Simulation summary

| formula | symmetry | case | functional | remark | transition level above valence band (0/-1) [eV] | transition level below conduction band (0/-1) [eV] |
|---|---|---|---|---|---|---|
| SrGa2Si2O8 | C2/c | Mg on Ga's site, site 8f at 0.13 0.07 0.88 | r²SCAN with HSE06 band edges | further charges may be stable | 2.07 | 3.79 |